{"formula": "WCoRu", "sg": "#44", "xc": "WC", "electronic DOS in a window of about ±0.2 eV centered on the Fermi energy [states/eV per atom]": 1.302, "average band velocity magnitude at EF [10⁵ m/s]": 2.816, "DOS spin polarization near EF [%]": -23.30, "maximum atom-resolved spin moment [μB]": 1.087}